Ru4PdNi3Si4 (Pm, No. 6), -1% uniaxial strain along [010]; r2SCAN; theoretical band-gap energy: 0.00 eV